Calculated properties

hydroxylated monoclinic HfO2(-111), with 2.3 terminal OH, 2.3 bridging OH and 2.3 H2O per nm², one impact of a neutral 50 eV Ar atom, incident along the normal, aimed at a point 0.1 Å from the highest Hf atom, on a line that passes 1.78 Å from O 1.0 Å below the top and 0.10 Å from Hf 2.1 Å below the top, slab at 0 K, depths below the host's highest atom, negative above it by r²SCAN molecular dynamics (remark: the pseudopotentials make the closest collision's repulsion too high; the total energy wasn't well conserved; one trajectory, not a mean) -> kinetic energy of the projectile (at 26.8 fs) 11.91 eV, kinetic energy of the projectile (at 34.1 fs) 20.86 eV, kinetic energy of the projectile (at 40.6 fs) 21.24 eV, kinetic energy of the projectile (at 47 fs) 21.30 eV, kinetic energy of the projectile (at 53.4 fs) 21.28 eV